DFT results

ZnCd4S4Se in Cm; PET-MAD-S 1.6 (machine-learned potential); formation energy per atom -0.84 eV atom⁻¹
CdIn2Se4 (cadmium indium selenide) in I-42m, #121, (101) face, film 15.9 angstroms in thickness; revTPSS; valence band maximum below the vacuum level 5.87 eV
ordered Cd0.5Zn0.5O in Cm, #8; PBE; formation energy per atom -1.18 eV atom⁻¹
MoS2 (molybdenum disulphide), Cl incorporated on the S sublattice (ClS) in a sheet, 4.17% Cl doping; r2SCAN; vertical distance between the top and bottom atoms 3.193 Å; average distance from the dopant site to its 3 nearest neighbors 2.503 Å; relative change in area per atom 0.929 %
ordered Sn0.375Si0.125Ge0.5 in R3, #146; SevenNet-0 (machine-learned potential); formation energy per atom 0.15 eV atom⁻¹
TlGaSeTe in R3m, #160; PBEsol+D3; calculated gap between the highest occupied and lowest unoccupied levels 0.091 eV
ordered TiSi0.875Ge0.125 in P2/m, #10, As incorporated on the Si sublattice (AsSi) (site 5 of 5), 1 out of 14; PBEsol; substitution energy 0.16 eV
Cd3S2Se in C2, #5, Bi incorporated on the Se sublattice (BiSe), 1 out of 4; PBE; substitution energy 2.22 eV
Pb3SnO4 in Pm, #6, sheet, layer count 2; HSE06@PBE; calculated direct gap E_g,dir 2.583 eV
(100)-oriented PdNiSi2 surface in Pmn21, #31, film 5.1 angstroms in thickness; SevenNet-0 (machine-learned potential); surface formation energy 0.98 J/m²
ordered InP0.5Sb0.5, (11-20) film, thickness ≈ 9 Å, indexed as {110} in the underlying cubic cell, As substituted for the outermost Sb; HSE06; electron affinity (EA) 3.82 eV
B20 rhenium monosilicide; PBEsol; formation energy per atom -0.35 eV atom⁻¹; vs experimental value: formation enthalpy = -52.7 kJ/mol (298 K)
BeCdSn2P4 in I-4, (100) surface, 8.5 Å film; r2SCAN; mean NN distance 2.335 Å; geometric slab thickness excluding atomic radii 8.354 Å; shortest interatomic distance 2.185 Å
BiTeCl in P63mc, sheet, 3 layers; r2SCAN+rVV10 (remark: doubtful); valence band maximum below the vacuum level 7.09 eV
GeSiO4 in Cmmm, (010) surface, 9.2 Å film; MACE-MPA-0 (machine-learned potential); surface formation energy 1.07 J/m²
FeB4 (iron tetraboride) in Pnnm, #58, (010) face, film 10.5 angstroms in thickness; r2SCAN; average DOS within approximately ±0.2 eV of the Fermi level 0.269 states/eV per atom